Simulation summary

With r2SCAN+rVV10//rev-vdW-DF2, we obtain for chd adsorbed on Ru(0001) precovered with 1.9 C6H6 per nm² (1.59 nm² cell, chd: 1,3-cyclohexadiene) (remark: the same calculation in rev-vdW-DF2 missed its lab check on clean surfaces; the clean surface's cell may differ in width) a change in adsorption energy relative to the clean surface (positive = weaker binding) of 0.85 eV. With optB88-vdW//rev-vdW-DF2, we obtain for MoO$_2$Cl$_2$ adsorbed on Mo(110) already carrying 14.3 Zn adatoms per square nanometre (lateral cell area: 1.12 nm²) (remark: the same calculation in rev-vdW-DF2 missed its lab check on clean surfaces; it may split as it lands) a change in adsorption energy relative to the clean surface (positive = weaker binding) of 3.55 eV.